crystal, space group, system, method, remark, result, experiment
"freestanding ZrO2 membrane with (100) faces and 12 cation layers, derived from the antipolar orthorhombic Pbca polymorph", -, "indices defined for lattice constants 10.1, 5.3, 5.1 Å, nothing adsorbed", r2SCAN+rVV10, the same calculation in HSE06 missed its lab check; the k-mesh can miss a band edge, "ionisation energy (from the bulk band edge, mean of both faces) 7.71 eV", -
(11-20) face of alpha-AlF3, -, "ligand transfer F* + Al(CH3)3 → CH3* + AlF(CH3)2, which hands CH3 to a top Al atom (originally bonded to 5 F), surface area of 1.39 nm² per cell", r2SCAN+rVV10, -, Bader charge of the reacting F atom at the transition state -0.93 e; Bader charge of the reacting C atom at the transition state -0.77 e, -
SiO2/Si0.5Ge0.5(001) stack (unstrained substrate), -, Ge atom (bonded to 3 Si at 2.38 to 2.39 Å and 1 Ge at 2.45 Å; 2.5 Å into the Si0.5Ge0.5 from the interface) in a stack, HSE06 ΔSCF, atoms' shifts narrowly missed their lab check; one small model of the interface; the alloy is an ordered stand-in, core-level Ge 2p binding-energy shift (relative to the mean line inside the Si0.5Ge0.5) -0.16 eV, -
gas-phase reaction GeH2F2 → GeH2F + F, -, -, a collision-limit estimate on PBE0-D3(BJ), not checked against measurements, log10 of an upper bound on the high-pressure rate constant in s⁻¹ (200 °C) -40.2; log10 of an upper bound on the high-pressure rate constant in s⁻¹ (300 °C) -30.1; log10 of an upper bound on the high-pressure rate constant in s⁻¹ (400 °C) -23.1, -
Ti + I system (two neutral atoms in free space), -, "state: lowest found, ratio: interaction energy / unscreened nuclear repulsion energy", scalar-relativistic r2SCAN, not checked against measurements; r2SCAN's free Ti atom has a configuration that isn't the lowest in CCSD(T), screening function (1.6 Å apart) 0.00152; screening function (1.8 Å apart) 0.000578; screening function (2 Å apart) 2.28e-05; screening function (2.2 Å apart) -0.000298; screening function (2.4 Å apart) -0.000470, -
ZnInGaO4, R3m, "Fe on Ga's site, ordered model, charge +1, 4 unpaired electrons, no free-carrier scattering, 1e20 defects/cm³", r2SCAN + T-matrix and Boltzmann transport, "this method missed its lab check on dopants that give free carriers; the defect's scattering is probably a little low; leaves out scattering by the defect's spin or reorientation; the change in the bonds probably reaches beyond the atoms calculated; the real, disordered material conducts heat much less well", lattice thermal conductivity at 300 K (perpendicular to c) 26.2 W/(m K); lattice thermal conductivity at 300 K (along c) 19.3 W/(m K), -
vacancy-compensated Hf-doped zinc-blende Al0.67Sc0.33N (Hf on 6.25% and vacancies on 2.08% of cation sites), -, "cell and ions relaxed to zero stress, single Al28Sc16Hf3N48 SQS cell", r2SCAN+rVV10, -, volume per cation site 23.94 Å³, -
dissociative electron attachment to gas-phase Sb(OH) giving OH⁻ and Sb, -, -, B2GP-PLYP-D3(BJ)//ωB97X-D3(BJ), not checked against measurements, thermochemical threshold energy at 0 K 1.29 eV, -
gaseous Si(iBu)4, -, -, PBE0-D3(BJ), -, Si-C distance (centre to ligand) 1.893 Å; intrinsic atomic orbital charge on the central Si 1.09 e; Bader charge on the central Si 2.80 e, -
L12 Ni3Si, -, -, r2SCAN+rVV10//rev-vdW-DF2, -, energy of formation -0.4 eV/atom, "formation enthalpy = -149.1 kJ/mol, or -0.3863 eV/atom (298 K)"
SiHOC(CH3)(CHC(CH3)(O)) surface species on Co/Si-terminated CoSi2(110), -, -, rev-vdW-DF2, -, net Bader charge on the adsorbate -1.65 e; work function change on adsorption (one adsorbate per 1.21 nm²) -0.69 eV; highest harmonic wavenumber of the adsorbate 3030 cm-1, -
the reaction Mo(HBr)N* → MoN* + HBr* on Mo/N-terminated β-Mo2N(001), -, -, RPBE//rev-vdW-DF2, -, activation barrier from the adsorbed reactant 0.37 eV, -
the reaction C2H4* → 2 CH2* on Si-terminated TiSi(210) (axes b < c < a), -, -, harmonic transition-state theory on RPBE//rev-vdW-DF2, -, "log10 of the forward rate constant in s⁻¹ (200 °C) 0.3; log10 of the forward rate constant in s⁻¹ (300 °C) 2.5; log10 of the forward rate constant in s⁻¹ (400 °C) 4.1; log10 of the backward rate constant in s⁻¹ (300 °C, per site at unit coverages) 0.6; log10 of the reaction probability per collision from the gas (300 °C) -14.3", -
cleavage of adsorbed SiI3OCH(CH3)2 into adsorbed SiI2OCH(CH3)2 and one I adatom on the Si-terminated (021) face of TiSi2 in the C49 structure (lattice constants ordered a < c < b), -, -, RPBE//rev-vdW-DF2, "the reactant is unbound in this method, so this means little", activation barrier from the adsorbed reactant 0.07 eV, -
the intermediate in the aqueous cleavage of the Hf-O bond of Hf(OH)3-OY(OH)2(H2O) (a cluster model of doped or mixed HfO2) by F⁻, -, "3 further explicit waters, etchant at 1 mol/L, a path on which the metal first binds the new group; at this point: with the bond whole and a new group other than water on the metal", B3LYP-D4/C-PCM, -, Hf-O distance (bond to the leaving group) 2.182 Å; Hf-F distance (new bond) 2.045 Å; angle between the new bond and the bond to the leaving group 84 degrees, -
the aqueous cleavage of the Si-H bond of SiH(GeH3)F-H (a cluster model of SiGe) by water, -, "3 further explicit waters, in pure water, associative path", LC-ωPBE-D3(BJ)/SMD//B3LYP-D4, this method missed its lab check, "Gibbs energy of the reactant complex relative to the separated reactants (25 °C) 19.2 kJ/mol; Gibbs energy of the first transition state relative to the separated reactants (Si-O forms and 2 H transfers, 25 °C) 61.6 kJ/mol; Gibbs energy of the intermediate relative to the separated reactants (adduct, 25 °C) 60.5 kJ/mol; Gibbs energy of the second transition state relative to the separated reactants (Si-H breaks and H transfer, 25 °C) 74.3 kJ/mol; Gibbs energy of the product complex relative to the separated reactants (25 °C) -61.3 kJ/mol", -
reaction Mo((CH3)3CN)2(N(CH3)2)2(g) + Si2H6(g) → MoSi2(s) + (CH3)3CNH2(g) + CH3C(CH2)CH3(g) + 2 CH3NCH2(g) + 2 H2(g) + NH3(g), -, -, optB88-vdW//rev-vdW-DF2, "this method missed its lab check, putting depositions too far uphill", electronic reaction energy 0.34 eV; reaction free energy with each gas at 1 bar (200 °C) -3.03 eV; reaction free energy with each gas at 1 bar (300 °C) -3.70 eV; reaction free energy with each gas at 1 bar (400 °C) -4.36 eV, -
(-111)-oriented monoclinic HfO2 after surface hydroxylation (2.3 × 10¹⁴ terminal and 2.3 × 10¹⁴ bridging OH groups/cm²), -, "Hf atom (bonded to 3 N and 5 C) of intact adsorbed HfCp(NMe2)3, surface coverage 0.76 nm⁻²", PBEsol ΔSCF on r2SCAN+rVV10 geometries, "its lab check passed, but had no case like this; its calibration, in a metal, may not carry over; less sure for a transition metal in a compound", "core-level Hf 4f7/2 binding energy (from the vacuum level of the adsorbate-free surface, calibrated to one measured line) 20.90 eV", -
"Br adsorbed on clean Pt(111), coverage 11.2 nm⁻²", -, surface area of 0.80 nm² per cell, RPBE//r2SCAN+rVV10, "a rebuilt layer, which a real surface needn't reach; r2SCAN+rVV10 missed its lab check on level shifts; r2SCAN+rVV10's magnetism here may be an artefact", work function 6.22 eV; change in work function from the unmodified surface 0.72 eV, -
(101) surface of α-cristobalite SiO2 at a coverage of 4.9 NH2 nm⁻², -, "reaction NH2* + BuSH → SBu* + NH3 (BuSH = butanethiol), A = 1.63 nm² per cell", rev-vdW-DF2//r2SCAN+rVV10, "r2SCAN+rVV10 missed its lab check on barriers; a higher saddle may lie on the way; the slab has a lower form; the surface is metastable, as it has a lower form", activation barrier (from the adsorbed state) 0.97 eV; transition-state energy (relative to the separated reactants) 0.37 eV, -
CoSi, P213, "(201) surface, outer planes as cut: Si/Si/Co/Co at depths of 0.0/0.3/0.4/0.6 Å", RPBE//rev-vdW-DF2, not checked against measurements, surface energy 2.4 J/m2, -
reaction Ta(N(CH3)2)* → Ta(CH3NCH2)* + H* on Si-terminated TaSi2(10-12), -, -, harmonic transition-state theory on rev-vdW-DF2, "this method missed its lab check on barriers; the barrier may be too low, as DFT didn't follow the whole path", "log10 of the forward rate constant in s⁻¹ (200 °C) 3.2; log10 of the forward rate constant in s⁻¹ (300 °C) 4.8; log10 of the forward rate constant in s⁻¹ (400 °C) 6.0; log10 of the backward rate constant in s⁻¹ (300 °C, per site at unit coverages) 6.0", -
"surface reaction SiH3CH3_ads → SiH2CH3_ads + H_ads on NiSi(111), Ni/Si termination", -, -, r2SCAN+rVV10//rev-vdW-DF2, not checked against measurements, reaction energy (each species adsorbed separately) -1.39 eV, -
cyclo[C(C)CCHCHCHCH] adsorbed on Ru(10-15), -, -, optB88-vdW//rev-vdW-DF2, the same calculation in rev-vdW-DF2 missed its lab check, formation energy (against CH4(g) and H2(g)) 5.83 eV, -
gaseous PtS2, -, name: platinum disulfide, ωB97M-V//ωB97X-D3(BJ), "not checked against measurements; unsure, as CCSD(T) disagrees; spin-contaminated; a ground state's spin is unsure", adiabatic ionization energy (the cation is rearranged) 9.06 eV, -
gaseous MoO2(NMe2), -, name: (dimethylamido)dioxomolybdenum, CCSD(T)//ωB97X-D3(BJ), not checked against measurements, vertical ionization energy 8.18 eV; adiabatic ionization energy 7.89 eV; vertical electron affinity 1.37 eV; adiabatic electron affinity 1.58 eV; anion vertical detachment energy 1.55 eV, -
amorphous 5:1:6 indium-gallium-zinc oxide, -, "O atom (bonded to 2 In and 1 Zn; to 2 In and 2 Zn without the defect; 2.92 Å from the defect) at an O vacancy holding two H (charge +2; as one H on metal and a hydroxyl; the missing O was bonded to 2 In and 1 Ga; nearest metals Ga at 1.7 Å, In at 2.1 Å, Zn at 3.2 Å, In at 3.3 Å and Zn at 3.4 Å)", DFT (r2SCAN), "not checked against measurements; a learned potential made the glass; without the cell's charged background, about 0.2 eV higher per unit of positive charge; with the core hole its sign may differ", initial-state O 1s binding-energy shift (relative to its element's mean in the defect-free film) -0.03 eV; initial-state O 1s binding-energy shift (relative to the same atom without the defect) -0.38 eV, -
"4.5×10²⁰ cm⁻³ Bi-doped SiC (polytype 3C, F-43m, C-site dopant fraction 0.926%)", -, "neutral dopants in a periodic supercell, undoped r2SCAN lattice parameters, without SOC", LAK on r2SCAN geometries, "not checked against measurements; the mass is rough, as the band is strongly mixed", "band velocity relative to the undoped band's (corrected for the array's band folding, at the Fermi surface) 1.01", -
"aqueous conversion of [In(C3H3O4)(H2O)5]²⁺ (octahedral, singlet, ligand bound by 1 carboxyl O, protonated at carboxyl O) to [In(C3H3O4)(H2O)5]²⁺ (pentagonal bipyramidal, singlet, ligand bound by 2 carboxyl O, protonated at carboxyl O)", -, "ligand, in any protonation state: malonate", LC-ωPBE-D3(BJ)/SMD//B3LYP-D4 with no outer waters, not checked against measurements, standard Gibbs energy change at 25 °C 12.9 kJ/mol, -
amorphous 1:3:6 indium-gallium-zinc oxide, -, "O atom (bonded to 1 Ga and 2 Zn; to 2 Ga and 2 Zn without the defect; 3.11 Å from the defect) at interstitial H (charge -1; as a hydroxyl; nearest metals Ga at 2.4 Å, Zn at 2.5 Å, Zn at 2.6 Å, Zn at 2.7 Å and Ga at 2.9 Å)", DFT (r2SCAN), "not checked against measurements; a learned potential made the glass; metals trap two of the electrons, and in HSE06 such forms are almost never as stable as charge +1; includes a lasting rearrangement of the glass; without the cell's charged background, about 0.2 eV higher per unit of positive charge; with the core hole its sign may differ", initial-state O 1s binding-energy shift (relative to its element's mean in the defect-free film) -0.07 eV; initial-state O 1s binding-energy shift (relative to the same atom without the defect) -0.64 eV, -
fcc Cu(111) under a thin melt-quenched TiN layer, -, "layer of 43 atoms per nm², mean of 2 samples, 89 Å² surface cell", PBEsol + Boltzmann transport, "the same calculation in r2SCAN missed its lab check; a learned potential made the layer; so thin a layer can crystallize, which makes the result depend on the cell", "diffuseness 1 - p of electron scattering (share of drift momentum lost, 0 if specular) 0.894; added resistivity times thickness per surface of a thick film 10.32 μΩ cm nm", -
Ir, "Fm-3m, #225", "substitutional Cr on the Ir site at the 1/2⟨110⟩ 60° dislocation, dislocation with b = 1/2⟨110⟩ lying along ⟨110⟩ in the (111) slip plane, defect–image distance 8.1 Å along the line", r2SCAN on PBEsol geometries, this method missed its lab check in other metals, binding energy to the dislocation (positive if they attract) 0.22 eV, -